## monoclinic gallium oxide, oxygen self-interstitial (O_i), charge state -2, Cs symmetry
PBEsol at r2SCAN's lattice results
O–Ga separation averaged over 3 neighbours of the defect's oxygen atom (80-site supercell, single-k-point sampling): 2.035 Å